Simulation summary

HISS predicts that the (100) Zr2PdSi2 surface (space group Immm) (t_film = 7.6 Å) has a work function φ of 3.72 eV. v2-sregTM gives the (001) surface of TaAlB (space group Cmcm) (7.7 Å film) a work function φ of 4.20 eV. PBEsol gives the (110) TaRuAu surface (space group I4mm) (t_film = 11.7 Å) a work function φ of 4.88 eV. r²SCAN predicts that the (110) Mn3Au4 surface (space group I4/mmm) (t_film = 7.0 Å) (remark: not the ground state) has a work function φ of 4.48 eV. vdW-DF3-opt2 predicts that the (001) Pd2Te surface (space group I4/mmm) (t_film = 16.5 Å) has a work function φ of 4.66 eV. PBEsol predicts that the (11-20) IrPd5 surface (space group P-6m2) (t_film = 5.5 Å) has a work function φ of 5.12 eV. PBEsol gives the (001) surface of Ti5Ru6Sb (space group Immm) (6.5 Å film) a work function φ of 4.75 eV. r²SCAN+rVV10 gives a sheet of Nb2CSe2 (space group R-3m) (3 layers) (remark: doubtful: the differences between the cells may be largely numerical noise or rounding) a work function φ of 5.21 eV. rVV10 gives a nanosheet of Nb2AgF12 (space group P-1) (2L) a work function φ of 8.68 eV. PBEsol predicts that the (100) surface of HfTi3P2 (space group I4mm) (5.4 Å film) has a work function φ of 3.74 eV. v2-sregTM predicts that the (010) surface of ZrNb2C3 (space group Immm) (9.0 Å film) has a work function φ of 3.49 eV. r²SCAN gives the (11-20) Co3Ni2 surface (space group R-3m) (t_film = 6.1 Å) a work function φ of 4.45 eV.